r2SCAN meta-GGA predicts that Bi2 Cr2 Ra1 (space group I4/mmm) (at p = 1 GPa) has a change in volume of -2.345 %.
r2SCAN meta-GGA predicts that BaCoGa6 (space group P4/mmm) (at 15 GPa) has a change in volume of -13.59 %.
r2SCAN meta-GGA gives B3 Ta3 W1 (space group R3m) (at p = 6 GPa) a change in volume of -2.304 %.
DFT (PBEsol) gives Fe3 In1 Sn2 (space group P6/mmm) (at p = 4 GPa) a change in volume of -2.976 %.
r²SCAN+D3(BJ) gives ZnS2C2Se6F6 (space group R-3) (at 4 GPa) a change in volume of -14.44 %.
r2SCAN meta-GGA predicts that Ge1 Pt4 Si2 Sn1 Sr2 (space group P4̄m2) (at p = 4 GPa) has a change in volume of -3.108 %.
HSE06+D3 predicts that C6 F15 P1 (space group R3̄) (at p = 6 GPa) has a change in volume of -19.75 %.
r2SCAN meta-GGA predicts that NbMoW2Ru4Co8 (space group I4mm) (at 7.5 GPa) has a change in volume of -2.398 %.
r2SCAN meta-GGA gives tetragonal strontium zirconate (space group I4/mcm) (at p = 6 GPa) a change in volume of -3.500 %.
r2SCAN meta-GGA predicts that Pt1 W8 (space group I4/mmm) (at p = 12 GPa) has a change in volume of -3.526 %.
HSE06+D3 predicts that Br1 Fe1 N3 O3 (space group P6₃mc) (at p = 3 GPa) has a change in volume of -16.30 %.
HSE06 hybrid DFT predicts that In1 La1 S2 (space group R3̄m) (at p = 1.5 GPa) has a change in volume of -3.347 %.
HSE06 hybrid DFT predicts that Hf3 O15 Pb5 Ti2 (space group R3m) (at p = 10 GPa) has a change in volume of -5.865 %.
r2SCAN meta-GGA predicts that Bi6 O12 Os1 (space group R3̄) (at p = 8 GPa) has a change in volume of -6.623 %.
r2SCAN meta-GGA predicts that C8 Nb3 Si5 (space group P3m1) (at p = 8 GPa) has a change in volume of -3.565 %.
r2SCAN meta-GGA gives Au2 Bi2 In1 (space group P6₃/mmc) (at p = 8 GPa) a change in volume of -8.268 %.